Computed values

orthorhombic (Pca2_1) Hf0.5Zr0.5O2(111) ferroelectric capacitor with Ru(0001) electrodes at zero bias, 6 cation planes thick, ordered alloy, hcp Ru strained to fit the film, abrupt single-domain model, polarization counted from cubic fluorite, with V in place of all the outermost cations and 1/2 O added for each outermost cation at its top interface, polarized away from the top interface, at the interface that the polarization points toward
functional: r2SCAN+rVV10
remark: not checked against measurements
areal density of contacts from the film's O to the electrode's Ru: 6.6 per nm²
shortest length of contacts from the film's O to the electrode's Ru: 2.04 Å
mean length of contacts from the film's O to the electrode's Ru: 2.09 Å
areal density of contacts from the film's Zr to the electrode's Ru: 17.7 per nm²
shortest length of contacts from the film's Zr to the electrode's Ru: 2.97 Å
mean length of contacts from the film's Zr to the electrode's Ru: 3.41 Å

a shorted capacitor of monoclinic (P21/c) HfO2 (001) between Ru(0001) electrodes, 8 cation planes thick, clamped to the polar phase's lattice, twofold axis a along the polar phase's long axis, hcp Ru strained to fit the film, abrupt single-domain model, at the wider of its two interfaces
functional: r2SCAN+rVV10
remark: not checked against measurements; the electrode is strained by up to 6.4%
areal density of contacts from the film's O to the electrode's Ru: 11.5 per nm²
shortest length of contacts from the film's O to the electrode's Ru: 2.12 Å
mean length of contacts from the film's O to the electrode's Ru: 2.21 Å
areal density of contacts from the film's Hf to the electrode's Ru: 25.5 per nm²
shortest length of contacts from the film's Hf to the electrode's Ru: 2.87 Å
mean length of contacts from the film's Hf to the electrode's Ru: 3.28 Å